Simulation summary

At the LAK on r2SCAN geometries level, an O atom (bonded to 1 In, 1 Ga and 1 Zn; 2.79 Å from the defect) at an O vacancy with one H 3.9 Å away (charge -1; as H on metal; the missing O was bonded to 2 Ga and 1 Zn; the metals nearest to the vacant site are Zn at 1.2 Å, Ga at 1.8 Å, Ga at 2.2 Å, Zn at 3.1 Å and Zn at 3.6 Å) in amorphous In-Ga-Zn oxide (In:Ga:Zn = 1:3:2) (remark: such values missed their lab check; a learned potential made the glass; metals trap two of the electrons, and in HSE06 such forms are almost never as stable as charge +1; includes a lasting rearrangement of the glass) shows a quadrupole coupling C_Q of ¹⁷O of 4.14 MHz.
At the LAK on r2SCAN geometries level, an O atom (bonded to 2 In and 1 Zn; 3.08 Å from the defect) at an O vacancy (charge 0; the missing O was bonded to 2 In and 1 Zn; nearest metals In at 1.7 Å, In at 2.2 Å, Zn at 2.4 Å, In at 3.0 Å and In at 3.1 Å) in In-Ga-Zn oxide (amorphous, 2:1:3 metal atomic ratio) (remark: such values missed their lab check; a learned potential made the glass) shows a quadrupole coupling C_Q of ¹⁷O of 3.37 MHz.
According to r2SCAN, an O atom (bonded to 3 In and 1 Ga; 3.07 Å from the defect) at an O vacancy holding two H (charge 0; as one H on metal and a hydroxyl; the missing O was bonded to 3 In; nearest metals In at 2.0 Å, In at 2.2 Å, In at 2.3 Å, Zn at 3.0 Å and In at 3.2 Å) in amorphous InGaZnO4 (remark: such values missed their lab check; a learned potential made the glass; includes a lasting rearrangement of the glass) has a quadrupole coupling C_Q of ¹⁷O of 2.86 MHz and a field-gradient asymmetry η of 0.43.
At the LAK on r2SCAN geometries level, an O atom (bonded to 2 Ga and 2 Zn; 2.86 Å from the defect) at interstitial H (charge -1; as H on metal; nearest metals Ga at 1.5 Å, Zn at 2.4 Å, Ga at 2.5 Å, Ga at 2.9 Å and Ga at 3.3 Å) in amorphous Ga-Zn-O with Ga:Zn = 2:1 (remark: such values missed their lab check; a learned potential made the glass; usually not the lowest form at this charge) shows a quadrupole coupling C_Q of ¹⁷O of 2.07 MHz.
At the HSE06 on r2SCAN geometries level, an O atom (bonded to 4 In at 2.07 to 2.28 Å) in amorphous In-Ga-O with In:Ga = 1:1 (no defects, quench #7) (remark: such values missed their lab check; a learned potential made the glass) shows a quadrupole coupling C_Q of ¹⁷O of -2.93 MHz.
At the r2SCAN level, an O atom (bonded to 3 In; 2.71 Å from the defect) at an O vacancy with one H 2.1 Å away (charge -1; as H on metal; the missing O was bonded to 3 In; the metals nearest to the vacant site are In at 1.7 Å, In at 1.8 Å, In at 2.2 Å, In at 3.6 Å and In at 3.9 Å) in amorphous In-Zn-O with In:Zn = 5:1 (remark: such values missed their lab check; a learned potential made the glass; the structure isn't a minimum in HSE06; metals trap two of the electrons, and in HSE06 such forms are almost never as stable as charge +1) shows a quadrupole coupling C_Q of ¹⁷O of -3.94 MHz and a field-gradient asymmetry η of 0.31.
According to r2SCAN, an O atom (bonded to 1 In and 3 Ga; 3.52 Å from the defect) at an O vacancy (charge 0; the missing O was bonded to 2 Ga; nearest metals Ga at 1.6 Å, Ga at 1.7 Å, Ga at 2.6 Å, In at 3.3 Å and In at 3.5 Å) in amorphous In-Ga-O with In:Ga = 1:2 (remark: such values missed their lab check; a learned potential made the glass) has a quadrupole coupling C_Q of ¹⁷O of 2.73 MHz and a field-gradient asymmetry η of 0.62.
According to LAK on r2SCAN geometries, an O atom (of a hydroxyl; neighbours Zn at 1.99 Å (which has 3 O), In at 2.17 Å (6 O), In at 2.30 Å (6 O); H at 1.025 Å; 1.03 Å from the defect) at interstitial H (charge -1; as a hydroxyl; nearest metals Zn at 2.3 Å, Zn at 2.5 Å, In at 2.6 Å, In at 2.6 Å and In at 2.8 Å) in amorphous In-Zn-O with In:Zn = 1:2 (remark: such values missed their lab check; a learned potential made the glass; it may ionize in a larger cell; metals trap two of the electrons, and in HSE06 such forms are almost never as stable as charge +1; includes a lasting rearrangement of the glass) has a quadrupole coupling C_Q of ¹⁷O of -3.26 MHz and a field-gradient asymmetry η of 0.24.
At the HSE06 on r2SCAN geometries level, an O atom (bonded to 3 Ga; 3.04 Å from the defect) at an O vacancy holding one H (charge -1; as H on metal; the missing O was bonded to 3 Ga and 1 Zn; nearest metals Ga at 1.6 Å, Ga at 1.7 Å, Ga at 2.3 Å, Zn at 2.6 Å and Ga at 3.4 Å) in amorphous Ga-Zn-O with Ga:Zn = 5:1 (remark: such values missed their lab check; a learned potential made the glass; metals trap two of the electrons) shows a quadrupole coupling C_Q of ¹⁷O of 6.23 MHz.
At the HSE06 on r2SCAN geometries level, an O atom (bonded to 4 Zn; 2.78 Å from the defect) at interstitial H (charge +1; as a hydroxyl; nearest metals Zn at 2.3 Å, Zn at 2.5 Å, Zn at 2.5 Å, Zn at 2.6 Å and Zn at 2.7 Å) in amorphous Ga-Zn-O with Ga:Zn = 1:5 (remark: such values missed their lab check; a learned potential made the glass) shows a quadrupole coupling C_Q of ¹⁷O of 2.66 MHz.
At the r2SCAN level, an O atom (bonded to 3 Ga; 2.92 Å from the defect) at interstitial H (charge -1; as a hydroxyl; nearest metals Ga at 2.4 Å, Ga at 2.6 Å, Ga at 2.8 Å, Ga at 2.8 Å and Ga at 2.9 Å) in Ga₂O₃ in the amorphous phase (remark: such values missed their lab check; a learned potential made the glass; metals trap two of the electrons) shows a quadrupole coupling C_Q of ¹⁷O of 4.86 MHz and a field-gradient asymmetry η of 0.85.
At the r2SCAN level, an O atom (bonded to 2 In and 1 Ga at 1.90 to 2.26 Å) in amorphous In-Ga-O with In:Ga = 1:5 (no defects, quench #6) (remark: such values missed their lab check; a learned potential made the glass) shows a quadrupole coupling C_Q of ¹⁷O of 4.93 MHz and a field-gradient asymmetry η of 0.50.
At the r2SCAN level, an O atom (bonded to 1 Ga and 2 Zn; 3.13 Å from the defect) at interstitial H (charge -1; as H on metal; nearest metals Ga at 1.6 Å, Zn at 2.2 Å, Ga at 2.5 Å, Zn at 2.9 Å and Zn at 3.0 Å) in amorphous Ga-Zn-O with Ga:Zn = 1:1 (remark: such values missed their lab check; a learned potential made the glass; usually not the lowest form at this charge) shows a quadrupole coupling C_Q of ¹⁷O of 4.69 MHz and a field-gradient asymmetry η of 0.06.
According to r2SCAN, an O atom (bonded to 2 In, 1 Ga and 1 Zn; 3.48 Å from the defect) at an O vacancy holding one H (charge -1; as H on metal; the missing O was bonded to 3 In and 1 Zn; nearest metals In at 1.8 Å, In at 2.2 Å, Zn at 2.2 Å, In at 2.3 Å and Zn at 3.7 Å) in In-Ga-Zn oxide (amorphous, 2:1:2 metal atomic ratio) (remark: such values missed their lab check; a learned potential made the glass; it may ionize in a larger cell; metals trap two of the electrons, and in HSE06 such forms are almost never as stable as charge +1) has a quadrupole coupling C_Q of ¹⁷O of -3.71 MHz and a field-gradient asymmetry η of 0.85.
According to r2SCAN, an O atom (bonded to 3 In and 1 Ga at 1.94 to 2.22 Å) in In-Ga-Zn oxide (amorphous, 3:2:1 metal atomic ratio) (no defects, quench #5) (remark: such values missed their lab check; a learned potential made the glass) has a quadrupole coupling C_Q of ¹⁷O of 2.70 MHz and a field-gradient asymmetry η of 0.50.
At the r2SCAN level, an O atom (bonded to 1 In and 3 Zn at 1.97 to 2.13 Å) (the lower in coupling of 2 such) in amorphous In-Zn-O with In:Zn = 1:5 (no defects, quench #6) (remark: such values missed their lab check; a learned potential made the glass) shows a quadrupole coupling C_Q of ¹⁷O of 2.08 MHz and a field-gradient asymmetry η of 0.63.
At the HSE06 on r2SCAN geometries level, an O atom (bonded to 3 In and 1 Ga; 2.90 Å from the defect) at interstitial H (charge -1; as a hydroxyl; nearest metals Ga at 2.3 Å, Ga at 2.4 Å, In at 2.8 Å, In at 3.0 Å and In at 3.1 Å) in amorphous In-Ga-O with In:Ga = 3:1 (remark: such values missed their lab check; a learned potential made the glass; it may ionize in a larger cell; metals trap two of the electrons, and in HSE06 such forms are almost never as stable as charge +1) shows a quadrupole coupling C_Q of ¹⁷O of 2.43 MHz.
At the r2SCAN level, an O atom (bonded to 1 In and 2 Ga; to 3 Ga without the defect; 2.86 Å from the defect) at an O vacancy (charge +2; the missing O was bonded to 1 In and 2 Ga; nearest metals In at 1.8 Å, Ga at 2.2 Å, Ga at 2.5 Å, In at 3.2 Å and Ga at 3.5 Å) in In-Ga-Zn oxide (amorphous, 1:4:1 metal atomic ratio) (remark: such values missed their lab check; a learned potential made the glass; includes a lasting rearrangement of the glass) shows a quadrupole coupling C_Q of ¹⁷O of 6.16 MHz and a field-gradient asymmetry η of 0.64.
At the HSE06 on r2SCAN geometries level, an O atom (bonded to 4 In at 2.08 to 2.47 Å) in amorphous In-Ga oxide (In:Ga = 2:1) (defect-free, quenched sample 8) (remark: such values missed their lab check; a learned potential made the glass) shows a quadrupole coupling C_Q of ¹⁷O of -1.87 MHz.
At the r2SCAN level, an O atom (bonded to 2 In and 1 Zn at 1.93 to 2.22 Å) in amorphous In-Zn-O with In:Zn = 2:1 (no defects, quench #4) (remark: such values missed their lab check; a learned potential made the glass) shows a quadrupole coupling C_Q of ¹⁷O of 4.03 MHz and a field-gradient asymmetry η of 0.57.
According to r2SCAN, an O atom (bonded to 4 In at 2.08 to 2.39 Å) in In-Ga-Zn oxide (amorphous, 10:1:1 metal atomic ratio) (no defects, quench #5) (remark: such values missed their lab check; a learned potential made the glass; the sign means little, as η is near 1) has a quadrupole coupling C_Q of ¹⁷O of -2.26 MHz and a field-gradient asymmetry η of 0.96.
According to LAK on r2SCAN geometries, an O atom (bonded to 2 In, 1 Ga and 1 Zn; to 2 In and 1 Ga without the defect; 3.66 Å from the defect) at an O vacancy holding one H (charge -1; as H on metal; the missing O was bonded to 1 In and 3 Zn; nearest metals Zn at 1.7 Å, In at 1.8 Å, Zn at 2.2 Å, Zn at 2.5 Å and Zn at 3.5 Å) in In-Ga-Zn oxide (amorphous, 1:1:2 metal atomic ratio) (remark: such values missed their lab check; a learned potential made the glass; it may ionize in a larger cell; metals trap two of the electrons, and in HSE06 such forms are almost never as stable as charge +1) has a quadrupole coupling C_Q of ¹⁷O of 4.37 MHz.
According to LAK on r2SCAN geometries, an O atom (bonded to 1 In and 2 Zn; 3.02 Å from the defect) at an O vacancy holding one H (charge -1; as H on metal; the missing O was bonded to 1 In, 1 Ga and 2 Zn; nearest metals Zn at 1.8 Å, Zn at 1.9 Å, Ga at 2.1 Å, In at 2.4 Å and In at 3.4 Å) in In-Ga-Zn oxide (amorphous, 2:3:1 metal atomic ratio) (remark: such values missed their lab check; a learned potential made the glass; metals trap two of the electrons, and in HSE06 such forms are almost never as stable as charge +1) has a quadrupole coupling C_Q of ¹⁷O of 2.96 MHz.
According to LAK on r2SCAN geometries, an O atom (bonded to 1 In, 1 Ga and 1 Zn; 2.59 Å from the defect) at an O vacancy (charge 0; the missing O was bonded to 1 Ga and 3 Zn; nearest metals Zn at 1.5 Å, Ga at 1.6 Å, Zn at 2.0 Å, Zn at 2.7 Å and Zn at 3.5 Å) in In-Ga-Zn oxide (amorphous, 1:3:6 metal atomic ratio) (remark: such values missed their lab check; a learned potential made the glass) has a quadrupole coupling C_Q of ¹⁷O of 4.92 MHz.
At the LAK on r2SCAN geometries level, an O atom (bonded to 3 Ga; 3.06 Å from the defect) at an O vacancy holding one H (charge -1; as H on metal; the missing O was bonded to 1 In and 2 Ga; nearest metals Ga at 1.7 Å, Ga at 2.1 Å, Ga at 2.5 Å, In at 3.2 Å and In at 3.4 Å) in amorphous In-Ga-Zn oxide (In:Ga:Zn = 1:2:1) (remark: such values missed their lab check; a learned potential made the glass; metals trap two of the electrons, and in HSE06 such forms are almost never as stable as charge +1; includes a lasting rearrangement of the glass) shows a quadrupole coupling C_Q of ¹⁷O of 5.54 MHz.
According to HSE06 on r2SCAN geometries, an O atom (bonded to 2 In and 2 Zn; 2.82 Å from the defect) at an O vacancy holding one H (charge -1; as H on metal; the missing O was bonded to 2 In and 2 Zn; nearest metals Zn at 1.7 Å, Zn at 2.0 Å, In at 2.3 Å, In at 2.4 Å and Ga at 3.5 Å) in amorphous In-Ga-Zn oxide (In:Ga:Zn = 5:1:3) (remark: such values missed their lab check; a learned potential made the glass; it may ionize in a larger cell; metals trap two of the electrons, and in HSE06 such forms are almost never as stable as charge +1) has a quadrupole coupling C_Q of ¹⁷O of 2.99 MHz.
According to HSE06 on r2SCAN geometries, an O atom (bonded to 4 In; 3.66 Å from the defect) at interstitial H (charge +1; as a hydroxyl; nearest metals In at 2.6 Å, Ga at 2.7 Å, In at 2.7 Å, In at 2.8 Å and In at 2.8 Å) in In-Ga-Zn oxide (amorphous, 3:1:1 metal atomic ratio) (remark: such values missed their lab check; a learned potential made the glass) has a quadrupole coupling C_Q of ¹⁷O of 4.24 MHz.
At the LAK on r2SCAN geometries level, an O atom (bonded to 1 In and 3 Zn; to 2 In and 2 Zn without the defect; 2.03 Å from the defect) at an O vacancy with one H 3.5 Å away (charge -1; as H on metal; the missing O was bonded to 1 In and 3 Zn; the metals nearest to the vacant site are Zn at 1.5 Å, Zn at 2.0 Å, Zn at 2.1 Å, In at 2.1 Å and In at 3.5 Å) in amorphous In-Zn-O with In:Zn = 1:3 (remark: such values missed their lab check; a learned potential made the glass; it may ionize in a larger cell; metals trap two of the electrons, and in HSE06 such forms are almost never as stable as charge +1) shows a quadrupole coupling C_Q of ¹⁷O of -0.81 MHz.
According to HSE06 on r2SCAN geometries, an O atom (bonded to 1 In and 2 Zn; to 2 In and 2 Zn without the defect; 3.46 Å from the defect) at an O vacancy (charge +2; the missing O was bonded to 4 In; nearest metals In at 2.0 Å, In at 2.3 Å, In at 2.5 Å, In at 2.6 Å and In at 3.1 Å) in amorphous In-Ga-Zn oxide (In:Ga:Zn = 4:1:1) (remark: such values missed their lab check; a learned potential made the glass; includes a lasting rearrangement of the glass) has a quadrupole coupling C_Q of ¹⁷O of 5.00 MHz.